First-principles data

scheelite-type YVO4 (I41/a), -4.5% uniaxial strain along [001], other dimensions held
functional: r2SCAN
remark: doubtful
hole effective mass mh* harmonically averaged over directions: 2.118 mₑ

CuNCO (P21/m), -0.75% biaxial strain parallel to (001)
functional: TASK
computed Eg (direct): 3.979 eV

LuCo (Cmcm)
functional: r2SCAN
remark: doubtful: the average over energy may be far from the value at the Fermi level itself, and can even change the other way
DOS near EF (about ±0.2 eV): 0.899 states/eV per atom

W4Te3 (R-3m)
functional: r2SCAN+D3(BJ)
enthalpy of formation: 0.68 eV atom⁻¹